Computed values

At the r²SCAN+rVV10 level, butanethiol adsorbed on β-Si₃N₄(0001) with Si-H and NH surface densities of 6.0 and 6.0 nm⁻² (lateral cell area: 1.50 nm²) shows a shortest distance from the molecule's S to the surface's H of 2.64 angstrom and a net QTAIM (Bader) charge of the adsorbed species of 0.01 e.